According to DFT (LDA), Li2N3 in C2/m has a volume of 8.5 Å³/atom.